Computed values

amorphous HfO<sub>2</sub> with 6.7×10¹⁴ OH/cm², reaction C8H18O3P* + H2O → OctPO3H2 + OH* at a full inhibitor layer of octylphosphonic acid (bound by OctPO3H2 + OH* → PC8H17O3* + H* + H2O; 5.0 per nm²), 10 Pa gas pressure, 1.19 nm² cell by transition-state theory on r²SCAN+rVV10 (remark: this method missed its lab check on layers' densities and losses; one patch of a glass that a learned potential made; other bonds change too; with estimated vibrations) -> Arrhenius activation energy of desorption of the gaseous product (250 °C) 1.31 eV, log10 of the prefactor of desorption of the gaseous product in s⁻¹ (250 °C) 22.3, log10 of the rate constant of desorption of the gaseous product in s⁻¹ (250 °C) 9.7
clean TiN(100), reaction Mo(cht)(CO)3 → C10H7MoO3* + H* (by C-H scission, on the surface's metal atoms; Mo(cht)(CO)3 = tricarbonyl(cycloheptatriene)molybdenum) at a full inhibitor layer of ethanol (bound by EtOH → C2H5O* + ½ H2; 6.7 per nm²), less one molecule per cell,, 1.78 nm² of surface per supercell by optB88-vdW//r²SCAN+rVV10 (remark: not checked against measurements; a product has no bond to the surface, and might desorb) -> reaction energy (from the separated reactants to the adsorbed products) 0.67 eV
dried amorphous SiO2, with strained, exposed Si and 1.4 free OH per nm², reaction [C6H5N]H* + Ru(EtCp)2 → [C6H5N]Ru(EtCp)* + EtCpH (Ru(EtCp)2 = bis(ethylcyclopentadienyl)ruthenium) at a full inhibitor layer of aniline (bound by aniline → C6H6N* + H*; 1.4 per nm²), less one molecule per cell,, 1.45 nm² cell by r²SCAN+rVV10 (remark: one patch of a glass that a learned potential made; the slab has a lower form) -> Bader charge of the reacting N atom at the transition state -1.60 e, Bader charge of the reacting H atom at the transition state 0.35 e, Bader charge of the reacting Ru atom at the transition state 0.75 e, Bader charge of the reacting C atom at the transition state -0.17 e
clean W(110) surface, reaction [C2H5O]* + MoO2Cl2 → Cl* + [C2H5O]MoO2Cl* at a full inhibitor layer of ethanol (bound by EtOH → C2H5O* + ½ H2; 6.7 per nm²), less one molecule per cell,, 10 Pa gas pressure, 1.48 nm² cell by transition-state theory on r²SCAN+rVV10 (remark: not checked against measurements; from a constrained structure, not a true saddle; the adsorbed precursor is ionized, so this holds only at about one per cell; the reference layer relaxed to a lower form; the top may be a constrained point on the way into the layer; with estimated vibrations) -> log10 of the prefactor of the reaction from the adsorbed state in s⁻¹ (400 °C) 12.0, log10 of the rate constant of the reaction from the adsorbed state in s⁻¹ (400 °C) 10.2
clean Ru(0001) surface, bis(acetylacetonato)dicarbonylruthenium adsorbed on a full inhibitor layer of bis(dimethylamino)dimethylsilane (bound by SiMe2(NMe2)2 → SiC6H17N2* + ½ H2; 1.9 per nm²), less one molecule per cell,, 1.57 nm² of surface per supercell by transition-state theory on rev-vdW-DF2//r²SCAN+rVV10 (remark: not checked against measurements; with estimated vibrations) -> Arrhenius activation energy of molecular desorption (250 °C) 2.15 eV, log10 of the rate constant of molecular desorption in s⁻¹ (150 °C) -5.2, log10 of the rate constant of molecular desorption in s⁻¹ (250 °C) -0.3, log10 of the rate constant of molecular desorption in s⁻¹ (350 °C) 3.0